GGA-PBEsol gives Ag2AuGa4 (C2/m) a mean radius of the first coordination shell around the gallium site of 2.789 Å.

r2SCAN meta-GGA predicts that Y2Ag2Ga3 (C2/m) has a mean radius of the first coordination shell around the gallium site of 2.671 Å.

GGA-PBEsol predicts that La4AgAuGa4 (#8) has a mean radius of the first coordination shell around the gallium site of 2.640 Å.

GGA-PBEsol gives GaB3N2P2 (Pm) a mean radius of the first coordination shell around the gallium site of 1.863 Å.

r2SCAN meta-GGA predicts that Zr2Au4Ga3 (#12) has a mean radius of the first coordination shell around the gallium site of 3.103 Å.

GGA-PBEsol gives Ca3MgGa16 (#6) a mean radius of the first coordination shell around the gallium site of 2.611 Å.

GGA-PBEsol gives CoNiGa2 (#6) a mean radius of the first coordination shell around the gallium site of 2.488 Å.

r2SCAN meta-GGA predicts that Y4Ga5Ge (#12) has a mean radius of the first coordination shell around the gallium site of 2.900 Å.

r2SCAN meta-GGA predicts that Ga3BN3P (Cm) (on the lattice of Al3BN3P) (remark: doubtful: the result may have an error that comes from the set-up or the analysis) has a mean radius of the first coordination shell around the gallium site of 1.954 Å.

r2SCAN meta-GGA predicts that MgCd2Sc6Ga3 (C2/m) has a mean radius of the first coordination shell around the gallium site of 3.128 Å.

r2SCAN+D3(BJ) gives Ga2STe2 (#12) a mean radius of the first coordination shell around the gallium site of 2.207 Å.

r2SCAN meta-GGA predicts that Ga5N3As2 (#5) has a mean radius of the first coordination shell around the gallium site of 2.009 Å.